Calculated properties

compound; system; theory; remark; result
the aqueous equilibrium [VO(OH)3] + C3H4O4 ⇌ [VO(C3H2O4)(OH)(H2O)2]; ligand, in any protonation state: malonate; ωB97M-V/C-PCM//B3LYP-D4 with no outer waters; not checked against measurements, and ωB97M-V/SMD's mean absolute error on binding constants is 8.1 log units; log K at 25 °C -4.9
aqueous Ge–O bond hydrolysis in the SiGe oxide cluster model Ge(OH)3-OSiH3; competing associative path, not the lowest found, 3 extra explicit waters, pure water; LC-ωPBE-D3(BJ)/SMD//B3LYP-D4; this method missed its lab check; Δ‡G at 25 °C (greatest increase from the reactants or any preceding local minimum) 54.7 kJ mol⁻¹
gas-phase reaction Ru(C2H5)Cp(CO)2 + Si(NH2)4 → Ru(NHSi(NH2)3)Cp(CO)2 + C2H6; "second reactant: a molecular model of an amino group; surface modeled: silicon nitride"; r2SCAN-D4//ωB97X-D3(BJ); not checked against measurements; molar reaction enthalpy ΔrH at T = 298 K 18.3 kJ mol⁻¹
oxygen vacancy (V_O) in amorphous indium gallium zinc oxide with In:Ga:Zn = 1:2:1; independent structural model 2 with 171 atoms; r2SCAN; "a learned potential made the glass; not checked against measurements; corrected for the glass's own relaxation"; activation energy for long-range migration out of the deepest trap site, charge +2 1.27 eV